DFT-LDA run on Pt2S4SeTaTe in Cm (remark: doubtful: it includes the strain energy of another functional's geometry) finished: alloy formation enthalpy from the Cm parent compounds TaPt2Se5Te and TaPt2S5Te = -18.43 meV atom⁻¹